DFT results

| compound | case | functional | remark | photon energy at which the O K-edge absorption cross section first reaches 0.25 Mb [eV] | E_centroid (O K-edge XAS, 528–548 eV) [eV] | O K-edge NEXAFS peak position (1st of 2) [eV] | O K-edge absorption peak energy (2nd of 2 peaks) [eV] |
|---|---|---|---|---|---|---|---|
| InGaZnO4 (amorphous) | O atom (neighbours Ga at 1.93 Å (which has 4 O), Zn at 1.96 Å (3 O), In at 2.13 Å (5 O), In at 2.48 Å (5 O); 2.03 Å from the defect) at an O vacancy (charge +2; the missing O was bonded to 2 In and 1 Zn; nearest metals In at 1.9 Å, In at 2.3 Å, Zn at 2.4 Å, Ga at 3.4 Å and Ga at 3.5 Å), 1 eV broadening, energy scale calibrated to ZnO's measured peak | r2SCAN with half a core hole | such values missed their lab check; a learned potential made the glass; includes a lasting rearrangement of the glass | 531.91 | 538.48 | 534.3 | 538.3 |